optB88-vdW//rev-vdW-DF2 predicts that the reaction CCCH(O)O* → HCOO* + C2* on Mo(321) (remark: the same calculation in rev-vdW-DF2 missed its lab check) has an E_a from the adsorbed reactant of 0.37 eV.
ωB97M-V/C-PCM//B3LYP-D4 predicts that the wet-etch reaction in which aqueous F⁻ breaks the Si-Si bond of silicon modeled as a SiH(OH)₂-SiH₃ cluster (explicit solvation by 3 further H2O, 1 mol dm⁻³ etchant, by an associative mechanism) (remark: this method missed its lab check) has a Gibbs energy change ΔG for forming the prereaction complex from the separated reactants at 25 °C of 9.2 kJ mol⁻¹, a ΔG‡(TS1) vs. separated reactants (Si–F formation, 25 °C) of 31.3 kJ mol⁻¹, a ΔG_IM relative to the sum of the isolated reactants (adduct intermediate, T = 25 °C) of 21.6 kJ mol⁻¹, a ΔG(TS2) vs. separated reactants (Si-Si breaks, H transfer, 25 °C) of 31.4 kJ mol⁻¹ and a product-complex free energy at 25 °C, referenced to the free reactants of -94.3 kJ mol⁻¹.
harmonic transition-state theory on r2SCAN+rVV10//rev-vdW-DF2 gives the reaction NiCl2* + SiCl3* → NiCl* + SiCl4* on Si-terminated NiSi2(111) (remark: the same calculation in rev-vdW-DF2 missed its lab check on barriers; a lower minimum lies just before the saddle; only an estimate, as no saddle converged; further bonds break past the saddle) a log10 of the forward rate constant in site⁻¹ s⁻¹ at 200 °C and unit coverages of 5.0, a log10 of the forward rate constant in site⁻¹ s⁻¹ at 300 °C and unit coverages of 6.1 and a log10 of the forward rate constant in site⁻¹ s⁻¹ at 400 °C and unit coverages of 6.9.
r2SCAN+rVV10//rev-vdW-DF2 gives cleavage of SiF₂N(CH₃)₂* into N(CH₃)₂* and SiF₂* on MnP-type RhSi(011) terminated by Si (axis convention b < a < c) (remark: the same calculation in rev-vdW-DF2 missed its lab check) an E_a from the adsorbed reactant of 0.63 eV.
r²SCAN gives Ta at the coincidence interface of Rh(111) with Al-terminated α-Al2O3(0001) (substituting for Rh 3.2 Å from the interface plane, one solute atom per 0.75 nm², matched at 3:1 surface cells, rotated by 30°, Al2O3 strained by -2.2% and -2.2%) (remark: not checked against measurements; an idealized interface, with no sites tried inside the Al2O3; the cell's two interfaces act on each other across the thin layer; the host has moments that may be an artifact) a solute segregation energy, referenced to a substitutional site in bulk Rh (negative values favour segregation) of -0.36 eV.
HSE06 on r2SCAN+rVV10 geometries gives layered hexagonal (held flat) AlN with B on 25% of the cation sites, with the dopants confined to every second basal plane (stress-free, Al36B12N48 cell) (remark: not checked against measurements) a ΔE_v relative to wurtzite (anion alignment) of 0.13 eV and a ΔE_c relative to wurtzite (anion-aligned) of -0.18 eV.
ωB97M(2) with measured sublimation enthalpies and rev-vdW-DF2's formation energy of the solid gives the reaction ScCp3(g) + 5/2 [AlI3]2(g) + 8 H2(g) → Al3Sc(s) + 2 AlCp(g) + CpH(g) + 15 HI(g) (remark: the same calculation in ωB97M-V missed its lab check) a ΔH_rxn(298 K) of 19.82 eV.
r2SCAN+rVV10 predicts that wurtzite-structure GaN with 37.5% of its cation sites occupied by Sc (zero stress, one Ga₃₀Sc₁₈N₄₈ special quasirandom structure (SQS), single-domain) (remark: not checked against measurements) has a second-order elastic constant C11 of 280 GPa, a second-order elastic constant C12 of 142 GPa, a second-order elastic constant C13 of 128 GPa, a second-order elastic constant C33 of 217 GPa and a second-order elastic constant C44 of 76 GPa.
harmonic transition-state theory on r2SCAN+rVV10//rev-vdW-DF2 gives the reaction CO2* → CO* + O* on Al/Ni-terminated NiAl(110) precovered with 4.3 CO per nm² (slab cell with a surface area of 0.94 nm²) (remark: the same calculation in rev-vdW-DF2 missed its lab check on clean surfaces' barriers; any barrier to entering the layer is left out; the saddle is mainly another motion than the bond's breaking) a log10 of the unblocked reaction probability per gas-surface encounter at 300 °C (no blocking by the layer) of -0.3.
scalar-relativistic ωB97M-V predicts that an isolated neutral Xe–Au atom pair (lowest-energy state found, with respect to the isolated atoms) (remark: not checked against measurements) has an E_int at R = 0.4 Å of 9012.8 eV, an E_int at R = 0.45 Å of 6307.7 eV, an E_int at R = 0.5 Å of 4573.0 eV, an E_int at R = 0.6 Å of 2565.2 eV, an E_int at R = 0.7 Å of 1488.8 eV and an E_int at R = 0.8 Å of 900.6 eV.
optB88-vdW//r2SCAN+rVV10 gives the reaction HfCp(NMe2)3 → C11H22HfN3* + H* (by C-H scission; HfCp(NMe2)3 = (cyclopentadienyl)tris(dimethylamido)hafnium) at a full inhibitor layer of ethanol (bound by EtOH → C2H5O* + ½ H2; 4.7 per nm²) on Cu (111), bare (in-plane cell area 1.48 nm²) (remark: not checked against measurements; the inhibitors move aside, over an unknown barrier) an E_TS − E(separated reactants) of 0.56 eV, a surface reaction barrier starting from the adsorbed state of 1.34 eV and a ΔE_TS, inhibited minus uninhibited surface, each at its best site of 1.09 eV.
r2SCAN+rVV10 predicts that vacancy-compensated Y-doped Hf₀.₅Zr₀.₅O₂ (monoclinic, P21/c) with 6.25% Y on cation sites and 1.56% vacancies on O sites (ε_xx = ε_yy = 0% referred to the polar phase's (111) plane, this phase's own lowest-energy orientation, one SQS realization, Hf₁₅Zr₁₅Y₂O₆₃) (remark: not checked against measurements; the monoclinic phase is strongly distorted) has a relative energy with respect to the ferroelectric Pca2_1 film of 43.0 meV per formula unit.
HSE06 on r2SCAN geometries predicts that a Zn atom (neighbours O at 1.89, 1.90 and 1.97 Å; nearest metal Ga at 2.89 Å; 2.1 Å from the defect) at an O vacancy (charge +1; the missing O was bonded to 1 In, 1 Ga and 1 Zn; nearest metals Ga at 1.9 Å, Zn at 2.1 Å, Zn at 2.6 Å, In at 3.0 Å and Ga at 3.7 Å) in amorphous multicomponent oxide with In, Ga and Zn cations in a mole ratio of 2:1:2 (remark: not checked against measurements; a learned potential made the glass; the isotropic part lacks core polarization; this form is never the stable one in HSE06) has a ⁶⁷Zn Fermi contact coupling constant of 108 MHz, a smallest-magnitude principal value of the ⁶⁷Zn hyperfine tensor of 97.0 MHz, an intermediate-magnitude principal value of the ⁶⁷Zn hyperfine tensor of 100 MHz and a principal ⁶⁷Zn HFCC (largest in magnitude) of 125 MHz.
RPBE on rescaled rev-vdW-DF2 geometries gives Br_Nb in NbSi₂(101̄2) (Si-terminated, site depth 0.7 Å) (bromine relaxes away from the ideal site) (remark: the same calculation in rev-vdW-DF2 missed its lab check on pure metals; a host atom moved far off its site; reference state: a host atom moved far off its site) a segregation energy relative to the equivalent site 4.1 Å below the surface (negative if this site is favored) of -5.06 eV.
DD-r2SCAN predicts that the Pd_Si–Hᵢ pair in c-Si (total magnetization (μB): 1 for q = 0, 0 for q = -1) (remark: the spin is unsure; one vibration describes it poorly; such barriers missed their lab check, and real ones can be far lower) has a classical barrier to electron trapping by the defect in charge state 0, from configuration-coordinate curves of 0.33 eV and a Marcus barrier for electron capture in charge state 0 of 0.05 eV.
rev-vdW-DF2 predicts that Al(CH₃)₃F on Al/Ir-terminated IrAl(110) has a minimum adsorbate–surface Al–Ir distance of 2.56 Å, a minimum Al(ads)-Al(surf) bond distance of 2.79 Å, a minimum adsorbate–surface C–Ir distance of 2.23 Å, a minimum adsorbate–surface F–Al distance of 1.92 Å, a longest Al-C bond length in the adsorbate of 2.52 Å and an intra-adsorbate Al–F bond length of 1.83 Å.
r2SCAN+rVV10 predicts that TiO₂ in the rutile structure with Sn occupying 3 of the Ti sites in 8 formula units (1 SQS cell, stress = 0) (remark: not checked against measurements) has an excess energy over the rutile end members, 0.625 TiO₂ + 0.375 SnO₂ of 81.7 meV per formula unit.
PBE0-D3(BJ)/SMD//B3LYP-D4 with no outer waters gives [V(OH)₂(H₂O)₄]⁺ + H⁺ + e⁻ = [V(OH)(H₂O)₅]⁺ (aqueous) (remark: the same calculation in ωB97M-V/SMD missed its lab check; the method's mean absolute error on like measurements is 0.38 V) an E° vs SHE of -0.38 V.
r²SCAN gives an O atom (bonded to 1 In and 3 Zn at 1.97 to 2.09 Å) in amorphous-phase InGaZnO₄ (pristine structure from quench run 1) (remark: such values missed their lab check; a learned potential made the glass; the sign means little, as η is near 1) a ¹⁷O quadrupolar coupling constant C_Q of -2.14 MHz and a η_Q of 1.
r2SCAN+rVV10 gives SiCl₄ on an otherwise clean Ir(111) surface (adsorbed without dissociation, 0.98/nm²) (remark: this method missed its lab check; at best metastable, as a reacted form is lower in r2SCAN+rVV10) an adsorption energy, negative when adsorption is favourable of -1.07 eV.
r2SCAN-D4//ωB97X-D3(BJ) gives gaseous 1,3-C4H6 (name: 1,3-butadiene) (remark: this method's mean absolute error is over its lab check's limit) a vertical ionization energy of 8.85 eV.
GGA-PBEsol gives the step along [001] on the (110) surface of Ta (Im-3m) (unreconstructed, one layer high, from the vicinal (750) surface with terraces 13.9 Å wide, for the Ta atom with 13 neighbours within 3.41 Å) an outward displacement from the bulk position normal to the vicinal surface of -0.02 Å, a mean bond strain with respect to the bulk crystal of -0.8 % and a centroid of the occupied d-projected DOS with respect to E_F of -1.84 eV.
scalar-relativistic LDA predicts that an isolated neutral Cu–Ga atom pair (lowest-energy state found, zero impact parameter, as a function of c.m. collision energy) (remark: not checked against measurements) has a minimum internuclear distance at a collision energy of 1 eV of 1.657 Å, a minimum internuclear distance at a collision energy of 3 eV of 1.579 Å, a minimum internuclear distance at a collision energy of 10 eV of 1.423 Å, a minimum internuclear distance at a collision energy of 30 eV of 1.225 Å, a minimum internuclear distance at a collision energy of 100 eV of 0.992 Å and a minimum internuclear distance at a collision energy of 300 eV of 0.777 Å.
RPBE//rev-vdW-DF2 gives the reaction Mo(N(CH3)2)4* → Mo(N(CH3)2)3* + N(CH3)2* on Si-terminated tetragonal MoSi2(112) precovered with 15.7 Si per nm² (slab cell with a surface area of 1.65 nm²) (remark: the barrier may be too high, as the path starts above the reactants' lowest state; the search may have missed a lower arrangement of the layer; the layer is metastable; the clean surface's value is doubtful; the clean surface's cell may differ in width; it binds differently on the clean surface) a difference in gas-referenced transition-state energy between the covered and clean surfaces (covered − clean) of -0.69 eV.